Calculated properties

## ordered Ga₂.₅Al₀.₅NP₂ in #156, -0.8% equibiaxial strain in (11-20)
r2SCAN results
volume: 17.0 Å³ per atom

## MgV2S6 in C2/m
HSE06 results
theoretical smallest direct gap: 1.616 eV